Simulation summary

Task: estimate the rev-vdW-DF2 result for the (100) surface plane of ZrTe2S (P21/m, #11).
Answer: work function Φ 4.72 eV

Q: What does r2SCAN+rVV10 give for the (001) surface plane of TlPb2Se3 (Immm, #71)?
A: The work function Φ is 5.09 eV.

Q: What does DFT-r2SCAN give for the (121) surface plane of Zr6RuO (P-1, #2)?
A: The work function Φ is 3.86 eV.

Task: estimate the DFT-r2SCAN result for the (103) surface plane of Mo2Ni (I4/mmm, #139).
Answer: r²SCAN ΔE_ads(O) -1.92 eV, r²SCAN ΔE_ads(C) 1.41 eV and carbon adsorption energy minus oxygen adsorption energy with the r2SCAN meta-GGA functional 3.34 eV

Q: What does r2SCAN+rVV10 give for AuV2Se4 (Cm)?
A: The volume is 19.9 Å3/atom.

Task: estimate the DFT-r2SCAN result for FeCu (P4/mmm).
Answer: volume 11.8 Å3/atom

Q: What does DFT-r2SCAN give for a V_N (q = 0) center in Ta2W3N6 (P63/mcm, #193) (in the nitrogen-rich limit)?
A: The formation energy E_f is 3.13 eV.

Q: What does r2SCAN+rVV10 give for Ag2HgGeTeSe3 (P1, #1)?
A: The calculated direct gap Eg^dir is 0.60 eV.

Task: estimate the DFT-HSE06 result for Zn2BeO3 (Cmc21, #36).
Answer: calculated direct gap Eg^dir 3.94 eV, crystal density 5.26 g/cm^3 and ΔE vs. competing phases 28 meV/atom

Task: estimate the a search for surface states (r2SCAN) result for Cu2Al2TeSe3 (C2, #5) (remark: may differ on a face or cut of like energy).
Answer: calculated in-gap extent of unoccupied surface states below the bulk CBM 0.00 eV, calculated band gap narrowing due to occupied surface states 0.00 eV and calculated portion of the bandgap spanned by surface states 0.00 eV

Task: estimate the DFT-r2SCAN result for Cd3SeS2 (Fdd2, #43) (remark: no self-trapped carrier was found).
Answer: hole self-trapping energy 0.00 eV

Q: What does DFT-r2SCAN give for the (0001) surface plane of AlB2-type MnB2?
A: The r2SCAN molecular adsorption energy of H2O is -0.62 eV.